With r2SCAN+rVV10, we obtain for a Pca2_1 ZrO$_{2}$ (011) slab in vacuum (8 cation layers) (polar axis c, with 1 × (O added as a peroxide) on each face per 38 Å² cell, faces named by its polarization as cut) (remark: not checked against measurements; the film left that phase as it relaxed, and what it became depends on the search) a mean bond length in cation layer 1 (counted from the polarization's positive face) of 2.094 Å, a mean bond length in cation layer 2 (counted from the polarization's positive face) of 2.167 Å, a mean bond length in cation layer 3 (counted from the polarization's positive face) of 2.119 Å, a mean bond length in cation layer 4 (counted from the polarization's positive face) of 2.133 Å, a mean bond length in cation layer 5 (counted from the polarization's positive face) of 2.133 Å and a mean bond length in cation layer 6 (counted from the polarization's positive face) of 2.119 Å.
Calculations on an M-phase (P21/c) HfO$_{2}$ (-111) film with 5 layers of metal ions and vacuum on both sides (each face with 1 extra O in peroxide form per 44 Å² surface cell) with r2SCAN+rVV10 (remark: not checked against measurements) yield a mean bond length in cation layer 1 (counted from the surface, mean of both faces) of 2.110 Å, a mean bond length in cation layer 2 (counted from the surface, mean of both faces) of 2.126 Å and a mean bond length in cation layer 3 (counted from the surface, mean of both faces) of 2.124 Å.
With r2SCAN+rVV10, we obtain for an M-phase (P21/c) Hf$_{0.5}$Zr$_{0.5}$O$_{2}$ (001) film with 8 layers of metal ions and vacuum on both sides (Hf and Zr alternating plane by plane, 2 surface O swapped for 2 F apiece on each side of a cell of area 27 Å²) (remark: not checked against measurements) a mean bond length in cation layer 1 (counted from the face with the higher vacuum level) of 2.081 Å, a mean bond length in cation layer 2 (counted from the face with the higher vacuum level) of 2.137 Å, a mean bond length in cation layer 3 (counted from the face with the higher vacuum level) of 2.134 Å, a mean bond length in cation layer 4 (counted from the face with the higher vacuum level) of 2.134 Å, a mean bond length in cation layer 5 (counted from the face with the higher vacuum level) of 2.135 Å and a mean bond length in cation layer 6 (counted from the face with the higher vacuum level) of 2.135 Å.